Calculated properties

In the lab, AuAl2 (Fm-3m) shows a formation enthalpy of -0.437 eV/atom (298 K). When purple plague (AuAl₂) is calculated with HSE06 (remark: doubtful: it includes the strain energy of another functional's geometry), the ΔE_f is -0.46 eV per atom.
In experiments on NbS2 (phase not stated), the formation enthalpy is -356 kJ/mol (298.15 K). We ran r²SCAN+D3(BJ) on NbS2 (R-3m) and found that its ΔE_f is -1.23 eV per atom.
When SnGeO4 (I-4m2) is calculated with RPA@r²SCAN, the ΔE_f is -1.76 eV per atom.
When Ga1 Gd3 O1 (Pm-3m) is calculated with PBEsol, the ΔE_f is -1.48 eV per atom.
When H1 Nb1 S1 Se1 (R3m) (periodic 1/1 multilayer) is calculated with SevenNet-0+D3(BJ) (machine-learned potential), the ΔE_f is -0.81 eV per atom.
We ran PBEsol on BaAg2Sb2 (I4/mmm) and found that its ΔE_f is -0.49 eV per atom.
When Co2 Cu2 Nb1 Ti1 (P-3m1) is calculated with rev-vdW-DF2 (remark: doubtful: it includes the strain energy of another functional's geometry), the ΔE_f is -0.03 eV per atom.
When Cd3 Nb1 (Pm-3m) is calculated with optPBE-vdW, the ΔE_f is 0.15 eV per atom.
When Hf1 Ni1 Ru1 V1 (P4mm) is calculated with MS-B86bl (remark: doubtful: it includes the strain energy of another functional's geometry), the ΔE_f is -0.35 eV per atom.
When Ta4Pt4SiGe3 (Pm) is calculated with PET-OMAD-S (machine-learned potential), the ΔE_f is -0.55 eV per atom.
We ran PET-MAD-S 1.6 (machine-learned potential) on Nb2 Pt1 V2 (P2/m) (periodic 1/1 multilayer) and found that its ΔE_f is -0.20 eV per atom.
When Al2 S1 Se2 (I4₁md) is calculated with HSE06, the ΔE_f is -1.04 eV per atom.